Computed values

a-InGaZnO₄ at a low density of 4.75 g/cm³, O atom (neighbours Ga at 1.83 Å (which has 3 O), Zn at 1.99 Å (3 O), In at 2.13 Å (5 O); 2.75 Å from the defect) at an O vacancy holding one H (charge -1; as H on metal; the missing O was bonded to 1 In, 2 Ga and 1 Zn; nearest metals Ga at 1.9 Å, Ga at 2.2 Å, In at 2.3 Å, Ga at 2.9 Å and Zn at 3.0 Å) by r²SCAN (remark: not checked against measurements; a learned potential made the glass; metals trap two of the electrons, and in HSE06 such forms are almost never as stable as charge +1; without the cell's charged background, about 0.2 eV higher per unit of positive charge; with the core hole its sign may differ) => O 1s binding energy shift in the initial-state approximation, relative to the O mean in the pristine film -0.38 eV, initial-state contribution to the O 1s binding energy shift, referenced to the same atom with no defect present -1.09 eV